Within r²SCAN+rVV10, the band of the antisymmetric Ge-H stretch of GeH2 bonded to Ge (one mode per cell) at the reacting site after the step Ge2H6(g) → Ge2H5* + H* (at neighbouring atoms of two dimers in one row (bare Si and bare Si)) on clean Si(001)-2×1 (2.4 nm² cell) (remark: the product may have lower forms) is found to have a wave number (harmonic) of 2170 1/cm, an anharmonic vibrational frequency in the Morse approximation of 2094 1/cm and a harmonic frequency with H replaced by D of 1548 1/cm.
Within rev-vdW-DF2, an ordered monolayer of the carboxylic acid C19H38O2 (R-COOH → RCOO* + ½ H2, R = octadecyl) on clean Cu(111) single-crystal surface (grafting density 4.55 molecules/nm², 1 per simulation cell) (remark: this kind of calculation missed its lab check) is found to have a d_SAM (top uncoated-surface atom to top adsorbate atom, excl. H) of 20.5 Å.
a threefold-coordinated N with a dangling bond (bonded to three Ga) near SiO₂/Al₀.₂₅Ga₀.₇₅N interfaces on polar Al₀.₂₅Ga₀.₇₅N faces (1.0 Å into the Al0.25Ga0.75N from interface 2, the N face, (000-1), of Al0.25Ga0.75N against SiO2, total charge 0, reaction: N• + H2 → N-H + H) was studied in HISS + transition-state theory with a kT/h prefactor (remark: one path at one site in one model; not checked against measurements), where its log10 of the forward rate constant (s⁻¹) from the ZPE-corrected barrier at 125 °C equals 7.3, its log10 of the forward rate constant (s⁻¹) from the ZPE-corrected barrier at 400 °C equals 9.8, its log10 k_r (s⁻¹, ZPE-corrected, T = 125 °C) equals -0.5 and its log10 k_r (s⁻¹, ZPE-corrected, T = 400 °C) equals 5.2.
A C atom (bonded to 3 H and N; one of 8 alike) of intact adsorbed Zr(NMe2)4 on clean TiN(100) slab (θ = 0.86 nm⁻²) was studied in PBEsol ΔSCF on r²SCAN+rVV10 geometries (remark: not checked against measurements; the hole is probably overscreened in this small cell), where its C 1s XPS chemical shift vs. C bonded to 3 H and N in gas-phase Zr[N(CH3)2]4 (adsorbate-free surface work function added) equals -1.58 eV.
one Cu atom filling a single Si vacancy 1.9 Å beneath the Co/Si-terminated (110) facet of CoSi₂ was studied in BEEF-vdW on rescaled rev-vdW-DF2 geometries (remark: the same calculation in rev-vdW-DF2 missed its lab check on pure metals), where its reaction energy ΔE for host + Cu(s) → Cu-substituted host + Si(s) equals 1.52 eV and its ΔE_seg (this site minus the equivalent site at 3.8 Å depth) equals 0.14 eV.
the (211) twin boundary in rutile TiO2 was studied in PBEsol (remark: not checked against measurements; may depend on the cell's size), where its work of separation equals 1.52 J m⁻².
An In atom (bonded to 6 O at 2.12 to 2.32 Å) in amorphous InGaZnO4 (cooled at 270 K/ps) (defect-free, quenched sample 7) was studied in HSE06 on r²SCAN geometries (remark: such values missed their lab check, which had only other elements; a learned potential made the glass), where its ¹¹⁵In NMR quadrupolar coupling parameter C_Q equals 224 MHz.
an O vacancy near the interface of HfO2/SiO2 on Si0.75Ge0.25(001) strained to Si (1.2 Å into the amorphous SiO2 from interface 1, the upper (001) face of Si0.75Ge0.25 against SiO2, total charge 0, reaction: Si-Si + H2 → Si-H + H-Si) was studied in r²SCAN (remark: one path at one site in one model; not checked against measurements), where its forward reaction barrier equals 2.07 eV, its E_a,rev equals 3.17 eV and its energy difference between final and initial states, E_f − E_i equals -1.09 eV.
Within PBE0-D3(BJ), the gas-phase reaction Ru(MeCp)(dmpd) → Ru(MeCp) + dmpd (dmpd: 2,4-dimethylpentadienyl) is found to have a r_min(Ru–C), leaving ligand, reactant of 2.147 Å, a maximum Ru-C distance to the leaving ligand in the reactant of 2.172 Å, a cumulative Wiberg-Mayer bond order of the leaving ligand to the remaining fragment of 2.09, a Σq_Bader over the atoms of the leaving ligand, reactant state of -0.40 e and an electronic dissociation energy to unrelaxed fragments of 659 kJ/mol.
the reaction dmbd* → CH3C(CH2)C(CH2)CH2* + H* on Al-terminated RuAl(100) (dmbd: 2,3-dimethylbutadiene) was studied in harmonic transition-state theory on rev-vdW-DF2 (remark: this method missed its lab check on barriers), where its log10 k_f(200 °C) in s⁻¹ equals -0.1, its log10 k_f(300 °C) in s⁻¹ equals 2.1, its log10 k_f(400 °C) in s⁻¹ equals 3.7, its log10 of the reverse reaction rate per site in s⁻¹ at unit coverages and 300 °C equals 4.4 and its log10 of the reactive sticking coefficient at 300 °C equals 0.0.
the aqueous cleavage of the Ge-H bond of Ge(GeH3)(OH)2-H (a cluster model of germanium) by HF2⁻ (3 further explicit waters, etchant at 1 mol/L, an alternative to the lowest path found, direct path with no adduct) was studied in ωB97M-V/C-PCM//B3LYP-D4 (remark: this method missed its lab check; ωB97M-V's barriers for Ge and SiGe are far above those from measured etch rates), where its ΔG‡(25 °C, largest rise from reactants or any earlier minimum) equals 116.5 kJ/mol.
Within r²SCAN+SOC + Boltzmann transport with a constant mean free path, hexagonal Zr₅CuBi₃ (P6₃/mcm) (structure optimized with r2SCAN) (remark: the same calculation in r2SCAN missed its lab check; so anisotropic that a polycrystal's value can lie far from the mean) is found to have an ordinary Hall coefficient R_0 at 295 K in a weak field parallel to a (negative for electron-like carriers) of 2.79 ×10⁻¹⁰ m³/C, an ordinary Hall resistivity per unit field ρ_H/B at 295 K for weak B along c (negative for electron-like conduction) of -9.59 ×10⁻¹⁰ m³/C and a direction-averaged ordinary low-field Hall coefficient R_H at 295 K (negative for electrons) of -1.34 ×10⁻¹⁰ m³/C.
Within rev-vdW-DF2, a lone Ru ad-atom directly on AlN(101̄0), with no layer in between (remark: the same calculation in r2SCAN+rVV10 missed its lab check on barriers; assumes that the spin changes freely along the path; functionals disagree on its spin) is found to have a lowest-barrier direction's hop activation energy of 0.650 eV and a second-lowest directional hopping barrier for surface diffusion of 1.464 eV.
Within r²SCAN+rVV10, a rutile TiO₂/GeO₂ (100) superlattice (stacking: 5/1 cation planes, applied stress: none, space group: P2/m, reference axes: ideal rutile cell) (remark: not checked against measurements) is found to have a lattice parameter a of 4.564 Å, a lattice parameter b of 4.556 Å, a cell length c of 2.935 Å, a V_cell/Z of 30.51 Å3 and a maximum deviation of the cell angles from 90° of 0.2 degrees.
The removal of one surface atom as H2O(g) on fluorinated α-Al₂O₃ (0001) surface with 15.3 bridging F/nm², after uptake of 1.5 HF/nm² (A = 1.37 nm² per surface cell) was studied in r²SCAN+rVV10 (remark: not checked against measurements; a rebuilt layer, which a real surface needn't reach; an upper bound), where its E_removal (easiest site found, any ligands from the surface) equals 0.98 eV.
an isolated pair of neutral Sb and Tl atoms (lowest electronic state found, classical scattering by the repulsive part of the potential, Tl striking Sb at rest, by laboratory energy) was studied in scalar-relativistic r²SCAN (remark: not checked against measurements), where its nuclear stopping cross section per target atom at a projectile energy of 268 eV equals 736 eV Å², its nuclear stopping cross section per target atom at a projectile energy of 804 eV equals 1470 eV Å², its nuclear stopping cross section per target atom at a projectile energy of 2679 eV equals 2870 eV Å² and its nuclear stopping cross section per target atom at a projectile energy of 8036 eV equals 4820 eV Å².